Computed values

Within rev-vdW-DF2, the band of the O-H stretch of OH bonded to Zr (the 3rd highest in wavenumber of 3 such; one mode per cell) at the reacting site before the step Zr-O-H* + Hf(NMe2)4 → Zr-O-Hf(NMe2)3* + HNMe2 (earlier: ZrCl4 binds at O-H and loses Cl as HCl, then H2O replaces the grafted group's Cl with OH, releasing HCl (three times)) on α-cristobalite SiO2(101) surface with 4.9 single silanol groups per nm² (computational cell 1.6 nm² in area) (remark: such values missed their lab check in r2SCAN+rVV10) is found to have a harmonic frequency of 3678 cm⁻¹.